- barium tin vanadium oxide BaSnV$_{2}$O$_{8}$ (space group No. 164): DFT (r2SCAN) volumetric mass density 4.099 g/cm3, mean distance to the closest neighbouring atom 1.820 Å, unit-cell edge length a 5.584 Å, lattice parameter c 7.289 Å, mean bond length between the Sn site and its 6 nearest neighbours 2.034 Å
- Yb$_{2}$O$_{2}$S (space group No. 164), 12 GPa: r²SCAN+rVV10 volume 14.2 Å3/atom
- Au4AlGa3Te8 (space group P1): DFT (PBEsol) theoretical smallest direct gap 1.048 eV
- intermetallic Ag$_{4}$Au$_{4}$Al (space group No. 8): r²SCAN+D3(BJ)-ATM density of states N(E) averaged over approximately E$_{F}$ ± 0.2 eV 0.276 states/eV per atom
- Sn$_{5}$C$_{4}$O (space group No. 71), (001) biaxial strain, ε = +3%: hybrid DFT (HSE06) volume 14.3 Å3/atom
- WIrNi2 (space group I4/mmm): hybrid DFT (HSE06) (remark: doubtful: it includes the strain energy of another functional's geometry) formation energy per atom -0.02 eV/atom
- cesium rubidium manganese oxide Cs$_{2}$RbMnO$_{4}$ (space group No. 44), spin-parallel state: PBEsol+U volume 21.9 Å3/atom
- palladium silicide Pd$_{5}$Si$_{2}$ (space group No. 15): r²SCAN-L (remark: doubtful: it includes the strain energy of another functional's geometry) formation energy per atom -0.51 eV/atom
- Nb$_{9}$AsO$_{25}$ (space group No. 85): hybrid DFT (HSE06) volume 13.4 Å3/atom
- C$_{13}$H$_{10}$N$_{4}$O$_{5}$ (space group No. 5), 1.5 GPa: optB86b-vdW theoretical E$_{gap}$ 1.71 eV
- Ga$_{6}$AlN$_{2}$As$_{5}$ (space group No. 8): hybrid DFT (HSE06) unit-cell edge length a 12.42 Å, cell parameter along the b axis 3.799 Å, lattice parameter c 11.25 Å, volumetric mass density 5.326 g/cm3, mean distance to the closest neighbouring atom 2.219 Å, β (conventional cell) 94.94 deg
- intermetallic PtNiAg$_{2}$Al$_{6}$ (space group No. 38): PET-OMat-S (machine-learned potential) volume 15.4 Å3/atom
- intermetallic W$_{3}$Au (space group No. 223), +1.6% [111] uniaxial strain, lateral dimensions fixed: HISS (remark: doubtful) density of states N(E) averaged over approximately E$_{F}$ ± 0.2 eV 0.577 states/eV per atom
- Ge$_{2}$SiN$_{4}$ (space group No. 122), uniaxial [001] strain of +2%: PET-OMAD-S (machine-learned potential) total energy per atom referenced to zero strain 2.269 meV per atom, uniaxial stress σ (positive in tension) 3.488 GPa
- intermetallic Ag$_{2}$In$_{3}$Bi (space group No. 42): WC theoretical E$_{gap}$ 0.00 eV
- ZnPo (space group P63mc): DFT (PBEsol) min. optical phonon freq. at Γ (imag. as negative) 26.81 cm⁻¹